{"compound": "reaction Si2H6* → 2 SiH3* on Si-terminated C54-TiSi2(111) precovered with 5.9 I per nm²", "system": "1.36 nm² of surface per periodic cell", "method": "harmonic transition-state theory on RPBE//rev-vdW-DF2", "remark": "the layer has a lower arrangement that the search missed; the saddle has no imaginary mode on a rigid slab; the surface itself rearranges; the layer rearranges into a higher form than its reference, and a lower one may exist; the reactant is unbound in this method, so this means little", "log10 of the forward rate constant in s⁻¹ (200 °C)": -11.4, "log10 of the forward rate constant in s⁻¹ (300 °C)": -7.8, "log10 of the forward rate constant in s⁻¹ (400 °C)": -5.2}
{"compound": "aqueous reaction of water with the InAs model cluster In(OH)₂(H₂O)-AsH₂ that breaks the In–As bond", "system": "neat H₂O, hydrolytic route, 4 added explicit H₂O", "method": "PBE0-D3(BJ)/SMD//B3LYP-D4", "remark": "this method missed its lab check; includes the metal's uptake of water; the metal may hold too few waters", "Gibbs energy of the reactant complex relative to the separated reactants (25 °C) [kJ/mol]": -18.3, "Gibbs energy of the first transition state relative to the separated reactants (H transfer, 25 °C) [kJ/mol]": 74.5, "Gibbs energy of the intermediate relative to the separated reactants (with the bond whole and no new group other than water on the metal, 25 °C) [kJ/mol]": 41.2, "Gibbs energy of the product complex relative to the separated reactants (25 °C) [kJ/mol]": 49.2}
{"compound": "FE ZrO₂(001) (Pca2_1) between Si-terminated WSi₂(001) plates with no voltage across them", "system": "8 cation planes thick, tetragonal WSi2 strained to fit the film, abrupt single-domain model, polarization counted from cubic fluorite, polarized from bottom to top, with one O moved from the film's outermost layer into the electrode at the top interface, one per 53 Å², neutral cell, planes counted from the interface that the polarization points away from", "method": "r2SCAN+rVV10", "remark": "not checked against measurements", "density of states at the Fermi level in cation plane 1 [per eV per cation]": 0.068, "density of states at the Fermi level in cation plane 2 [per eV per cation]": 0.0033, "density of states at the Fermi level in cation plane 3 [per eV per cation]": 0.00025, "density of states at the Fermi level in cation plane 4 [per eV per cation]": 2.2e-05, "density of states at the Fermi level in cation plane 5 [per eV per cation]": 2.8e-05, "density of states at the Fermi level in cation plane 6 [per eV per cation]": 0.00033}
{"compound": "amorphous LaAlO3", "system": "one Ne atom, at one cell's bottleneck, in a ring of 1 Al, 3 La and 4 O atoms, centred 1.43 Å from the nearest atom of the undisturbed glass, closest contact Ne to O 2.36 Å", "method": "PBE0-D3(BJ) on r2SCAN+rVV10 geometries", "remark": "not checked against measurements; a learned potential made the glass; bonds of the glass change; the top is approximate, as no saddle converged", "barrier to permeation (highest point of the easiest path through the glass, relative to the free gas) [eV]": 2.23, "barrier to diffusion (highest point of the easiest path through the glass, relative to the lowest site) [eV]": 1.91}
{"compound": "SrO-terminated tetragonal SrTiO₃(001), initially bare, with 0.8 O per nm² each replaced by 2 Cl", "system": "simulation cell with a 1.21 nm² cross-section parallel to the surface", "method": "r2SCAN+rVV10", "number of broken back bonds in the cell": 0}
{"compound": "amorphous Ga-Zn oxide (Ga:Zn = 1:2)", "system": "O atom (neighbours Ga at 1.86 Å (which has 5 O), Zn at 1.95 Å (4 O), Zn at 1.97 Å (4 O), Zn at 2.05 Å (4 O)), defect-free, quenched sample 6, 1 eV broadening, energy scale calibrated to ZnO's measured peak", "method": "LAK with a full core hole on r2SCAN geometries", "remark": "such values missed their lab check; a learned potential made the glass", "onset of the O K-edge absorption (where the cross-section reaches 0.25 Mb) [eV]": 533.00, "centroid of the O K-edge absorption (over 528 to 548 eV) [eV]": 538.70, "peak energy of the O K-edge absorption (1st of 2 peaks) [eV]": 537.1, "peak energy of the O K-edge absorption (2nd of 2 peaks) [eV]": 540.7}
{"compound": "clean m-HfO₂(-111)", "system": "surface O atom (bonded to 3 Hf, and to Sn of the adsorbate; 0.5 Å below the adsorbate-free surface's top heavy atom) beside the adsorbed product of the step Sn(NMe2)4 → Sn(NMe2)3* + NMe2*, areal coverage of 0.76 per square nanometer", "method": "HSE06 ΔSCF on r2SCAN+rVV10 geometries", "remark": "its lab check passed, but had no case like this; the product may have lower forms", "core-level O 1s binding energy (from the vacuum level of the adsorbate-free surface, calibrated to one measured line) [eV]": 535.39, "core-level O 1s binding-energy shift (relative to the substrate's own line) [eV]": -0.10}
{"compound": "pre-reaction complex of the gas-phase ligand exchange WH₂Br₃ + SiH₄ → WH₃Br₂ + SiH₃Br", "system": "in the doublet electronic state", "method": "PW6B95-D3(BJ)//ωB97X-D3(BJ)", "remark": "not checked against measurements; strong spin-orbit coupling is left out", "enthalpy at 298 K relative to the separated reactants [kJ/mol]": -19.7}
{"compound": "Ru grain-boundary diffusion in fcc Rh along the Σ5 (210)[001] symmetric tilt boundary", "method": "r2SCAN", "remark": "this method missed its lab check", "activation energy including any defect formation (along [001]) [eV]": 2.16, "activation energy including any defect formation (along [1-20]) [eV]": 2.38}
{"compound": "Si(SiH₃)(OH)₂-SiH₃ + HO₂⁻ reaction in water (Si–Si bond oxidation, silicon cluster model)", "system": "stepwise oxidation mechanism, 6 additional explicit waters, etchant concentration 1 mol/L", "method": "ωB97M-V/C-PCM//B3LYP-D4", "remark": "this method missed its lab check", "Gibbs energy barrier at 25 °C (largest rise from the reactants or any minimum reached first) [kJ/mol]": 37.6, "log10 of the Eyring rate per bond in s⁻¹ (25 °C, 1 mol/L of etchant)": 6.2}
{"compound": "second intermediate in the aqueous cleavage of the Si-Si bond of SiF2-Si on an edge of a ten-atom cage cut from silicon and capped with H, as on a (100) face (a cluster model of silicon) by acid hydrolysis with H3O⁺", "system": "3 further explicit waters, etchant at 1 mol/L, associative path; at this point: adduct", "method": "ωB97M-V/SMD//B3LYP-D4", "Si-Si Wiberg bond order (bond to the leaving group)": 0.90, "intrinsic atomic orbital charge on the central Si [e]": 1.20, "intrinsic atomic orbital charge on the leaving Si [e]": -0.03, "Si-O Wiberg bond order (new bond)": 0.65}
{"compound": "α-quartz germania", "space_group": "No. 152", "system": "F_O-Si_Ge, charge +1, C1 symmetry, local vibrational mode: the 9th highest of 9, in a phonon gap", "method": "r2SCAN", "remark": "its lab check passed, but had no case like this; may lie within the host's longitudinal optical band", "harmonic wavenumber [cm-1]": 339, "harmonic wavenumber (³⁰Si in place of ²⁸Si at the defect's Si) [cm-1]": 338}
{"compound": "niobium (Nb)", "space_group": "No. 229", "system": "[111] tensile deformation with full transverse and shear relaxation", "method": "r2SCAN", "strain energy (at 10% tensile strain) [meV/atom]": 24.3, "strain energy (at 12.5% tensile strain) [meV/atom]": 44.4, "strain energy (at 15% tensile strain) [meV/atom]": 72.2, "strain energy (at 17.5% tensile strain) [meV/atom]": 107.7, "strain energy (at 20% tensile strain) [meV/atom]": 149.9, "strain energy (at 22.5% tensile strain) [meV/atom]": 198.4}
{"compound": "zinc blende Si₀.₅Ge₀.₅", "system": "Au_Si center, an ordered alloy, charge +1, spin 1, about C1 symmetry, nucleus: Ge with 3 Si at 2.39 to 2.40 Å and 1 Au at 2.50 Å, 2.5 Å from the atom with the most spin", "method": "DD-PBE0 on HSE06 geometries", "remark": "the ground state is unsure", "net spin on the atom (in its Voronoi cell) [electrons]": 0.225}
{"compound": "boron nitride (BN)", "space_group": "No. 216", "system": "Sb hopping between interstitial positions, path: the lowest for long-range travel, charge +3", "method": "r2SCAN", "remark": "depends on the cell's size; a rival form or path lies close; not checked against measurements", "lowest principal value of the saddle's elastic dipole less the ground state's orientation average (positive if it expands the crystal) [eV]": -10.8, "middle principal value of the saddle's elastic dipole less the ground state's orientation average (positive if it expands the crystal) [eV]": 9.4, "highest principal value of the saddle's elastic dipole less the ground state's orientation average (positive if it expands the crystal) [eV]": 49.0}
{"compound": "ZrF₄ adsorbed on Al-terminated D023-ZrAl₃(110)", "method": "rev-vdW-DF2", "remark": "this method missed its lab check", "adsorption energy (negative if bound) [eV]": -2.19, "formation energy (against Zr(s), HF(g) and H2(g)) [eV]": -8.58}